First-principles data

DFT (PBEsol) run on RuAl (space group Pm-3m), (5 5 -1) surface, unreconstructed, vicinal to (110), lowest-energy edge termination in PBEsol at midway chemical potentials, whose least coordinated atom is Al with 7 neighbours, with 0.5 more Al atoms per period than the crystal and its terraces would have (remark: not checked against measurements) finished: electron work function = 4.75 eV
optB88-vdW//rev-vdW-DF2 run on loss of the CH₃C(O)CHC(CH₂)O ligand from adsorbed Rh(CH₃C(O)CHC(CH₂)O)(C₂H₄)₂, giving Rh(C₂H₄)₂* + CH₃C(O)CHC(CH₂)O*, on Rh(211) (remark: this method puts whole depositions too far uphill; a pose with a barely broken bond is lower) finished: ΔE_rxn (species adsorbed separately) = -0.29 eV
r2SCAN ΔSCF run on amorphous InGaZnO4 of low density (5.24 g/cm³), Ga atom (neighbours O at 1.83, 1.85 and 1.93 Å; H at 1.57 Å; nearest metal Ga at 2.99 Å; 1.57 Å from the defect) at an O vacancy holding two H (charge 0; as two H on metals; the missing O was bonded to 2 Ga and 1 Zn; nearest metals Zn at 1.7 Å, Ga at 2.0 Å, Ga at 2.7 Å, Zn at 2.8 Å and Zn at 3.5 Å) (remark: not checked against measurements; a learned potential made the glass; includes a lasting rearrangement of the glass) finished: ΔEB(Ga 2p) with respect to the pristine-film Ga average = 0.23 eV
optB88-vdW//rev-vdW-DF2 run on H loss from adsorbed Mo(NH₃)F₂ to give Mo(NH₂)F₂* and H* on β-Mo₂N(001) with Mo/N termination (remark: the same calculation in rev-vdW-DF2 missed its lab check) finished: activation energy (Ea) relative to the adsorbed reactant state = 1.07 eV